Computed values

Formula & System & Theory & Remark & Estimated outward kinetic energy of the ejected HfCl$_3$(OH) after a recoil of 8.602 eV [eV] & Estimated outward kinetic energy of the ejected HfCl$_3$(OH) after a recoil of 9.075 eV [eV] & Estimated outward kinetic energy of the ejected HfCl$_3$(OH) after a recoil of 11.95 eV [eV] & Estimated outward kinetic energy of the ejected HfCl$_3$(OH) after a recoil of 19.91 eV [eV] \\
\hline
amorphous HfO2 with 6.7 OH per nm², then modified (added HCl: 5.0 per nm²) & recoil ejection of HfCl3 from the surface, HfCl$_3$ kicked as a unit along the outward surface normal, shared ligands included, bound by 4 Hf-O and 1 Cl-Hf bonds, Hf 1.85 Å below the topmost atom, 1.19 nm² supercell, T = 0 K & r2SCAN molecular dynamics & not checked against measurements; a learned potential made the glass & 0.42 & 0.93 & 3.29 & 10.79 \\